Simulation summary

Within ωB97X-D3(BJ), Pt(CH3)2 + H2S → PtH(CH3)2(SH) (gas phase, oxidative addition) is found to have a first reactant's Hirshfeld charge on platinum of 0.17 e, a length of the sulfur–hydrogen bond that reacts in the second reactant of 1.34 Å, a MBO(S–H) for the reacting bond in the second reactant of 0.99 and a Hirshfeld atomic charge q(S) in the second reactant of -0.13 e.